Computed values

formula  system  functional  remark  Bader partial charge on the zirconium atom [e]  Q$_{Bader}$(ligands, total) [e]  outward displacement of the Zr atom [Å]  shortest Zr-surface bond distance, d$_{min}$ [Å]  number of unbroken bonds between the Zr atom and the surface
pristine monoclinic ZrO$_{2}$($\bar{1}$11)  top Zr atom (originally bonded to 6 O) carrying 2 tfac (the surface has 2 H on its O atoms; tfac = trifluoroacetylacetonate), 1.33 nm² surface cell  r2SCAN+rVV10  a state may be metastable; crowded by its periodic images  2.71  -1.58  0.06  2.04  5